Simulation summary

compound, space group, case, functional, remark, result, observed
GaAl3AsP2Sb, Amm2, -, PBEsol, -, modulus of rigidity (Hill average) 39.33 GPa; modulus of elasticity (Hill average) 99.59 GPa; highest Gamma-point phonon wavenumber of the calculated cell 412.1 cm-1; GaAl3As3Sb–GaAl3P3Sb mixing energy (Amm2 endmembers as reference) -2.499 meV per atom; VRH Poisson's ratio 0.266; calculated Vickers hardness (empirical relation) 5.939 GPa, -
Co4P4Se3S, "R3, No. 146", -, LDA+U, -, modulus of rigidity (Hill average) 130.1 GPa; modulus of elasticity (Hill average) 310.5 GPa; highest Gamma-point phonon wavenumber of the calculated cell 441.5 cm-1; CoPSe–CoPS mixing energy (P213 endmembers as reference) 11.05 meV per atom; VRH Poisson's ratio 0.194; polycrystalline longitudinal sound velocity 7.276 km/s, -
RuLaCa2O6, "P-1, No. 2", -, SevenNet-l3i5+D3(BJ) (machine-learned potential), not the ground state; doubtful, modulus of rigidity (Hill average) 37.27 GPa; modulus of elasticity (Hill average) 102.2 GPa; VRH Poisson's ratio 0.371; polycrystalline longitudinal sound velocity 6.050 km/s; isotropic aggregate V_S 2.741 km/s; θ_D from elastic constants 382.4 K, -
Pd4Sr4SbAs3, "Imm2, No. 44", -, PET-OMAD-S (machine-learned potential), -, modulus of rigidity (Hill average) 24.14 GPa; modulus of elasticity (Hill average) 64.42 GPa; highest Gamma-point phonon wavenumber of the calculated cell 258.5 cm-1; SrPdSb–SrPdAs mixing energy (P63/mmc endmembers as reference) 6.537 meV per atom; VRH Poisson's ratio 0.334; polycrystalline longitudinal sound velocity 3.874 km/s, -
SiO2, C2221, at 6 GPa, PET-OMAD-S (machine-learned potential), -, modulus of rigidity (Hill average) 22.88 GPa; modulus of elasticity (Hill average) 59.19 GPa; VRH Poisson's ratio 0.293; polycrystalline longitudinal sound velocity 5.404 km/s; isotropic aggregate V_S 2.921 km/s; θ_D from elastic constants 419.3 K, "SiO2 (amorphous) at ambient pressure: longitudinal speed of sound 5900 m/s (silica glass); SiO2 (amorphous, glass) at ambient pressure: shear modulus 31 GPa; SiO2 (amorphous, vitreous silica) at ambient pressure: Young's modulus 75 GPa, transverse speed of sound 3750 m/s (ultrasonics); SiO2 (amorphous, vitreous) at ambient pressure: Poisson's ratio 0.17 (298 K); SiO2 (α, P3121) at ambient pressure: Debye temperature 572 K (calorimetric, from low-temperature specific heat)"
GaTi4O2S, "P-6m2, No. 187", -, MACE-MPA-0 (machine-learned potential), doubtful: it relaxed to a cell whose proportions differ from the given one's by over 8%, modulus of rigidity (Hill average) 65.99 GPa; modulus of elasticity (Hill average) 172.9 GPa; elastic constant C11 209.8 GPa; elastic constant C12 103.3 GPa; elastic constant C13 125.4 GPa; elastic constant C33 249.5 GPa, -
GaYSe3, "R3m, No. 160", -, rev-vdW-DF2, -, modulus of rigidity (Hill average) 21.85 GPa; modulus of elasticity (Hill average) 54.39 GPa; elastic constant C11 84.05 GPa; elastic constant C12 25.13 GPa; elastic constant C13 15.93 GPa, -
ZnHgCd4S6, "P3m1, No. 156", -, Stillinger-Weber (force field), -, modulus of rigidity (Hill average) 37.61 GPa; modulus of elasticity (Hill average) 95.41 GPa; elastic constant C11 122.5 GPa; elastic constant C12 43.28 GPa; elastic constant C13 39.93 GPa; elastic constant C33 126.5 GPa, -
Zn3CuCa2, "R-3m, No. 166", -, MACE-MPA-0 (machine-learned potential), -, modulus of rigidity (Hill average) 24.76 GPa; modulus of elasticity (Hill average) 63.98 GPa; elastic constant C11 82.56 GPa; elastic constant C12 34.29 GPa; elastic constant C13 34.88 GPa; elastic constant C33 88.03 GPa, -
RbZn2BO3Br2, R32, -, SevenNet-l3i5 (machine-learned potential), -, modulus of rigidity (Hill average) 11.06 GPa; modulus of elasticity (Hill average) 29.17 GPa; elastic constant C11 74.63 GPa; elastic constant C12 31.07 GPa; elastic constant C13 14.98 GPa; elastic constant C33 21.96 GPa, -
GaInSTe, "Pmn2_1, No. 31", -, PET-MAD-S 1.6 (machine-learned potential), doubtful: it relaxed to a cell whose proportions differ from the given one's by over 8%, modulus of rigidity (Hill average) 12.77 GPa; modulus of elasticity (Hill average) 31.61 GPa; highest Gamma-point phonon wavenumber of the calculated cell 351.0 cm-1; VRH Poisson's ratio 0.238; polycrystalline longitudinal sound velocity 2.737 km/s; isotropic aggregate V_S 1.606 km/s, -
BaYAgTe3, Cmcm, -, PET-OMAD-S (machine-learned potential), -, modulus of rigidity (Hill average) 17.34 GPa; modulus of elasticity (Hill average) 44.87 GPa; VRH Poisson's ratio 0.293; polycrystalline longitudinal sound velocity 3.050 km/s; isotropic aggregate V_S 1.649 km/s; θ_D from elastic constants 174.2 K, -
ThLi2Rb2O4, "C2/m, No. 12", -, SevenNet-l3i5 (machine-learned potential), -, modulus of rigidity (Hill average) 19.13 GPa; modulus of elasticity (Hill average) 50.83 GPa; VRH Poisson's ratio 0.329; polycrystalline longitudinal sound velocity 3.854 km/s; isotropic aggregate V_S 1.946 km/s; θ_D from elastic constants 249.9 K, -
HgMn2Mg3S6, "P3m1, No. 156", -, PET-OMat-S (machine-learned potential), not the ground state, modulus of rigidity (Hill average) 17.44 GPa; modulus of elasticity (Hill average) 47.38 GPa; elastic constant C11 81.32 GPa; elastic constant C12 47.06 GPa; elastic constant C13 41.07 GPa; elastic constant C33 80.56 GPa, -
InTlCs2O4, "P2/m, No. 10", -, PBEsol, -, modulus of rigidity (Hill average) 35.42 GPa; modulus of elasticity (Hill average) 93.38 GPa; highest Gamma-point phonon wavenumber of the calculated cell 436.0 cm-1; VRH Poisson's ratio 0.318; polycrystalline longitudinal sound velocity 4.129 km/s; isotropic aggregate V_S 2.132 km/s, -
Ga2ZnMgSr, "I-4m2, No. 119", -, PET-OMat-S (machine-learned potential), -, modulus of rigidity (Hill average) 24.25 GPa; modulus of elasticity (Hill average) 60.88 GPa; elastic constant C11 64.73 GPa; elastic constant C12 25.23 GPa; elastic constant C13 32.74 GPa; elastic constant C33 62.89 GPa, -
Cd3Mg2S3Te2, "R3m, No. 160", -, PBEsol, -, modulus of rigidity (Hill average) 15.27 GPa; modulus of elasticity (Hill average) 41.48 GPa; elastic constant C11 74.72 GPa; elastic constant C12 37.34 GPa; elastic constant C13 33.70 GPa, -
Cu2CaSiSe2Te2, "C2, No. 5", -, PET-MAD-S 1.6 (machine-learned potential), -, modulus of rigidity (Hill average) 13.39 GPa; modulus of elasticity (Hill average) 35.06 GPa; VRH Poisson's ratio 0.309; polycrystalline longitudinal sound velocity 3.144 km/s; isotropic aggregate V_S 1.653 km/s; θ_D from elastic constants 186.3 K, -
In3Al3As2Sb4, P3m1, -, PBEsol, -, modulus of rigidity (Hill average) 25.36 GPa; modulus of elasticity (Hill average) 65.33 GPa; elastic constant C11 88.35 GPa; elastic constant C12 34.61 GPa; elastic constant C13 29.29 GPa; elastic constant C33 99.34 GPa, -
ZnHg4Se4Te, "Imm2, No. 44", -, MACE-MPA-0 (machine-learned potential), -, modulus of rigidity (Hill average) 14.32 GPa; modulus of elasticity (Hill average) 38.44 GPa; VRH Poisson's ratio 0.342; polycrystalline longitudinal sound velocity 2.902 km/s; isotropic aggregate V_S 1.423 km/s; θ_D from elastic constants 151.8 K, -
Na2AgAuSe2, P-6m2, -, MACE-MPA-0 (machine-learned potential), -, modulus of rigidity (Hill average) 7.66 GPa; modulus of elasticity (Hill average) 21.33 GPa; elastic constant C11 78.12 GPa; elastic constant C12 67.75 GPa; elastic constant C13 15.74 GPa; elastic constant C33 25.58 GPa, -
Ga3In3P4As2, "P3m1, No. 156", -, PBEsol, -, modulus of rigidity (Hill average) 36.12 GPa; modulus of elasticity (Hill average) 92.21 GPa; elastic constant C11 119.0 GPa; elastic constant C12 45.92 GPa; elastic constant C13 35.08 GPa; elastic constant C33 150.0 GPa, -
SnHfBa4O8, "Cmmm, No. 65", -, PET-MAD-S 1.6 (machine-learned potential), -, modulus of rigidity (Hill average) 62.21 GPa; modulus of elasticity (Hill average) 157.4 GPa; highest Gamma-point phonon wavenumber of the calculated cell 759.9 cm-1; Ba2SnO4–Ba2HfO4 mixing energy (I4/mmm endmembers as reference) -6.667 meV per atom; VRH Poisson's ratio 0.265; polycrystalline longitudinal sound velocity 5.278 km/s, -
Au2CaBaP2, "P-3m1, No. 164", -, PBEsol, -, modulus of rigidity (Hill average) 38.83 GPa; modulus of elasticity (Hill average) 98.72 GPa; elastic constant C11 154.5 GPa; elastic constant C12 51.52 GPa; elastic constant C13 45.27 GPa; elastic constant C33 84.30 GPa, -